Calculated properties

compound  space group  case  method  result  measured
Ra2AsI  R-3m  ε_[11-20] = -3%, uniaxial  HSE  computed band-gap energy 1.83 eV  -
NbFeAs  F-43m  -  r²SCAN  cell volume per atom 15.1 Å³ per atom  -
Hf4AlPb  I422  -  MACE-MPA-0 (machine-learned potential)  G_H 39.17 GPa; polycrystalline Young's modulus (Hill) 105.3 GPa; elastic tensor component C11 154.0 GPa; elastic tensor component C12 117.8 GPa; elastic tensor component C13 73.89 GPa; elastic tensor component C33 172.0 GPa  -
wurtzite ZnTe  -  ε_[0001] = +3%, uniaxial  r²SCAN  strain-induced change in total energy 6.567 meV atom⁻¹; uniaxial stress σ (positive in tension) 2.620 GPa  -
ScTiNbAu  P4mm  -  r²SCAN  frequency of the lowest Γ-point optical mode (negative values denote imaginary frequencies) 107.3 cm^-1  -
TiTaNi2Al4  Pmm2  uniaxial strain ∥ [001]: -3%, transverse dimensions constant  r²SCAN  density of states within about 0.2 eV of the Fermi energy 0.639 states/eV per atom; strain-induced change in total energy 10.79 meV atom⁻¹; uniaxial stress σ (positive in tension) -8.417 GPa  -
TiAlGe  P-62m  on the lattice of ScAlGe  HSE  magnetic moment per atom 0.28 μ_B/atom  -
BaTaNbO6  Cm  -  GGA-PBEsol  CBM effective mass 1.20 mₑ  -
Al2SSe2  Cm  -  r²SCAN  mean distance d_avg of the 4 nearest atoms from the Al site 2.355 angstrom  -
ordered W0.75Mo0.25  P4/mmm  -  r²SCAN  elastic tensor component C13 194.8 GPa; elastic tensor component C33 534.6 GPa; elastic tensor component C44 139.4 GPa; Poisson's ratio (Voigt–Reuss–Hill average) 0.290; longitudinal wave velocity of the polycrystalline aggregate 5.491 km/s; shear sound speed (polycrystalline) 2.987 km/s  -
GeSi5C6  P3m1  -  evGW0@PBEsol  computed minimum direct band gap 4.098 eV  -
CaMgSi2P4  I-4  -  GGA-PBEsol  cell volume per atom 20.5 Å³ per atom  -
Mg3ZnSTe3  R3m  -  r²SCAN  reciprocal of the direction-averaged inverse hole effective mass 0.463 mₑ  -
Nb3Si5As  C2  -  r²SCAN  formation enthalpy -0.49 eV/atom  -
RbSrIrH6  F-43m  -  AM05+SOC  computed band-gap energy 2.75 eV  -
LaNiAl  P4/nmm  -  vdW-DF3-opt2  computed band-gap energy 0.00 eV  LaNiAl (phase not stated): band gap = 0 eV (a metal, no gap)